Within MACE-MPA-0 (machine-learned potential), a neutral Al_Cu center (next to 4 Al, 6 Cu and 2 Ti) in TiCu2Al (P2/m) (36-atom host supercell, chemical potentials taken from the elemental phases) is found to have a formation energy of -0.48 eV.
Within PBEsol, a neutral C_N center (site 2 of 3) in HfNb5C3N3 (P3m1) (48-atom host supercell, chemical potentials taken from the elemental phases) is found to have a formation energy of 1.44 eV.
Within HSE06, a neutral Cu_La center in LaCu2GaSn (P4/nmm) (30-atom host supercell, chemical potentials taken from the elemental phases) (remark: doubtful: it includes the strain energy of another functional's geometry) is found to have a formation energy of 4.14 eV.
Within r2SCAN+rVV10, a neutral O_i center in V2ReMoS8 (Pmm2) (24-atom host supercell, chemical potentials taken from the elemental phases) is found to have a formation energy of 1.62 eV.
Within r2SCAN, a neutral V_Sr center in SrCaAg (I4mm) (27-atom host supercell, chemical potentials taken from the elemental phases) is found to have a formation energy of 1.10 eV.
A neutral Al vacancy in TiMo2Al2 (P4/mbm) (30-atom cell, from the pure elements) was studied in r2SCAN-L (remark: doubtful: it includes the strain energy of another functional's geometry), where its formation energy equals 2.97 eV.
A neutral Ge vacancy (site 1 of 4) in Sn3Ge4SeTe6 (Cm) (42-atom cell, from the pure elements) was studied in PET-OMAD-S (machine-learned potential) (remark: doubtful), where its formation energy equals 0.14 eV.
A neutral Fe vacancy (site 1 of 3) in ScFeAl (Amm2) (36-atom cell, from the pure elements) was studied in r2SCAN, where its formation energy equals 2.64 eV.
Within PBEsol, a neutral O_i center in Hf5Si4 (P-31m) (supercell size: 54 atoms, chemical potential limit: Si-rich) is found to have a formation energy of -2.28 eV.
Within PBEsol, a neutral Al_Rh center in Mg2RhAl3 (P63/mmc) (36-atom host supercell, chemical potentials taken from the elemental phases) is found to have a formation energy of 2.17 eV.
Within AM05, a neutral V_As center (site 1 of 7) in Al8As7Sb (Cm) (48-atom host supercell, chemical potentials taken from the elemental phases) (remark: doubtful: it includes the strain energy of another functional's geometry) is found to have a formation energy of 3.65 eV.
Within HSE06, a neutral V_Sb center (site 1 of 2) in In2PSb (P-3m1) (36-atom host supercell, chemical potentials taken from the elemental phases) (remark: doubtful: it includes the strain energy of another functional's geometry) is found to have a formation energy of 0.09 eV.